Computed values

Formula	Symmetry	Case	Method	Remark	Formation energy [eV]
rhombohedral Al₄HfZrC₅	R3m, rhombohedral	neutral Hf-on-Al antisite (Hf_Al) (site 2 of 4), 33-atom supercell, referenced to the pure elements	SevenNet-0 (machine-learned potential)	-	-0.7
trigonal TiWAlC	P3̄m1, trigonal	neutral missing W atom (v_W), 32-atom supercell, referenced to the pure elements	LDA	-	1.1
orthorhombic In₄PAs₂Sb	Amm2, orthorhombic	neutral Sb-on-P antisite (Sb_P), 32-atom supercell, referenced to the pure elements	PBEsol	doubtful: it includes the strain energy of another functional's geometry	-0.1
monoclinic Ta₂PdS₆	C2/m, monoclinic	neutral H interstitial defect (Hᵢ), 27-atom supercell, referenced to the pure elements	r2SCAN+rVV10	doubtful: it includes the strain energy of another functional's geometry	0.2
orthorhombic ScIn₂AlN₄	Cmmm, orthorhombic	neutral In-on-Al antisite (In_Al), 32-atom supercell, referenced to the pure elements	MACE-MPA-0 (machine-learned potential)	-	2.5
α-cristobalite SiO₂	-	neutral H interstitial defect (Hᵢ), 24-atom host supercell, Si-rich regime	MACE-MPA-0 (machine-learned potential)	-	2.4
monoclinic Al₃GaO₆	Cm, monoclinic	neutral missing Al atom (v_Al) (site 1 of 3), 30-atom supercell, referenced to the pure elements	r2SCAN	-	13.2
beta-Si3N4	P63/m	neutral N interstitial, 28-atom cell, Si-rich	optB86b-vdW	doubtful: it includes the strain energy of another functional's geometry	7.4
2H-MoS2	P63/mmc	neutral S interstitial, 24-atom cell, Mo-rich	LDA	doubtful: it includes the strain energy of another functional's geometry	4.0
rhombohedral GaS	R3̄m, rhombohedral	neutral F interstitial defect (Fᵢ), (0001) biaxial strain ε = +2.4%, 64-atom cell, S-rich limit	LDA	doubtful: it includes the strain energy of another functional's geometry	-2.6
tetragonal Mn₂PtNi₅	P4/mmm, tetragonal	neutral missing Pt atom (v_Pt), 32-atom supercell, referenced to the pure elements	PBEsol	-	2.6
Hf4Co7Ge6	Im-3m	neutral Hf vacancy, 34-atom cell, from the pure elements	PBEsol	-	3.3
monoclinic PtNiAl₃	Cm, monoclinic	neutral missing Pt atom (v_Pt), biaxially strained by -0.5% in the (112̄0) plane, supercell of 30 atoms, pure-element chemical potentials	revPBE	doubtful: it includes the strain energy of another functional's geometry	2.8
B6N5P	R3	neutral P-on-B antisite (site 1 of 4), 48-atom cell, from the pure elements	r2SCAN	-	7.0
tetragonal LaRu₂Si₂	I4/mmm, tetragonal	neutral missing Si atom (v_Si), 25-atom supercell, referenced to the pure elements	rSCAN	doubtful: it includes the strain energy of another functional's geometry	4.6
hexagonal WMoS₂Te₂	P6̄m2, hexagonal	neutral Cu interstitial defect (Cuᵢ), 24-atom supercell, referenced to the pure elements	PET-MAD-S 1.6 (machine-learned potential)	doubtful: it includes the strain energy of another functional's geometry	1.6